Simulation summary

* low-density a-InGaZnO₄ model with ρ = 5.24 g·cm⁻³, O atom (neighbours Zn at 2.04 Å (which has 4 O), In at 2.08 Å (5 O), In at 2.14 Å (5 O), In at 2.16 Å (6 O)), no defects, quench #4, broadening = 1 eV, energy calibrated to expt. ZnO peak: r2SCAN with half a core hole (remark: not checked against measurements; a learned potential made the glass) absolute height of the 1st of 2 peaks in the oxygen K-edge absorption spectrum 1.03 Mb, peak absorption cross section at the oxygen K edge (2nd peak out of 2) 1.00 Mb